{"compound": "CuAl₃", "space_group": "P4/mmm, no. 123", "method": "WC", "density of electronic states g(E) within roughly 0.2 eV on either side of the Fermi level [states/eV per atom]": 0.298, "average Fermi velocity [10⁵ m/s]": 11.08}
{"compound": "SiTi", "space_group": "Fm-3m", "system": "-1.5% biaxial strain in the (001) plane, other dimensions held", "method": "PET-MAD-S 1.6 (machine-learned potential)", "lowest zone-center optical phonon frequency (negative if imaginary) [cm-1]": 421.0}